Computed values

| Compound | Space group | Case | Theory | Result |
|---|---|---|---|---|
| ScYN<sub>2</sub> | C2/m | on the lattice of ScInN2 | vdW-DF | density of electronic states g(E) within roughly 0.4 eV on either side of the Fermi level 0.036 states/eV per atom |
| LaPd<sub>2</sub>P<sub>2</sub> | I4/mmm | - | r2SCAN meta-GGA | density of electronic states g(E) within roughly 0.2 eV on either side of the Fermi level 0.288 states/eV per atom |